Crystal & Symmetry & System & Theory & Result & lab value \\
\hline
Ti$_{4}$P$_{2}$IBr & P$\bar{6}$m2, No. 187 & superlattice with 2/2 periodicity & PW91 & average DOS within approximately ±0.4 eV of the Fermi level 0.622 states/eV per atom & - \\
Y2Te2Se & - & sheet, two layers, parallel, Te over Te & revPBE+D3(BJ)-ATM & conduction band minimum below the vacuum level 4.92 eV & - \\
LiCuSb & P6$_{3}$mc, No. 186 & - & PBEsol+D3(BJ) & average DOS within approximately ±0.4 eV of the Fermi level 0.377 states/eV per atom & - \\
CrSe$_{2}$ & - & nanosheet, bilayer, 180° twist, Se on top of Se & DFT-LDA & average DOS within approximately ±0.2 eV of the Fermi level 0.841 states/eV per atom; spin polarisation near the Fermi level 85.53 %; largest local spin magnetic moment μ$_{spin}$ 2.288 Bohr magnetons & - \\
GeSi$_{3}$ & P3m1, No. 156 & - & GFN1-xTB (tight binding) & V/N 22.6 Å³/atom & - \\
chalcopyrite AgInSe$_{2}$ & - & - & PBEsol0 & computed E$_{gap}$ 1.47 eV & band gap = 1.18 eV \\
TaMo & P4/nmm, No. 129 & superlattice with 2/2 periodicity & DFT (PBEsol) & V/N 16.4 Å³/atom & - \\
AlInB$_{2}$Sb$_{4}$ & P$\bar{4}$m2, No. 115 & superlattice with 1/1 periodicity & DFT (PBE) & V/N 25.2 Å³/atom & - \\